Computed values

Crystal, Theory, Remark, "Log10 of the backward rate constant in s⁻¹ (300 °C, per site at unit coverages)"
decomposition of adsorbed Al(CH3)Br to adsorbed AlBr and adsorbed CH3 on the Mo(110) surface, harmonic transition-state theory on optB88-vdW//rev-vdW-DF2, "the same calculation in rev-vdW-DF2 missed its lab check on barriers; the barrier may be far too high, as the path may not begin at the reactant's lowest pose; no saddle, as the path falls straight to the products", 6.9